Simulation summary

According to DFT-LDA, CsI₆K₄Rb in C2/m, monoclinic has a ΔEf of -2.02 eV atom⁻¹.
According to SevenNet-l3i5+D3(BJ) (machine-learned potential), AlGa₃S₂Se₂ in P3m1, trigonal has a ΔEf of -0.68 eV atom⁻¹.
According to PET-OMAD-S (machine-learned potential), BInN₂ in R3m, rhombohedral has a ΔEf of 0.04 eV atom⁻¹.
According to HSE, LaNa₂Se₄Y in P2/m, monoclinic has a ΔEf of -1.95 eV atom⁻¹.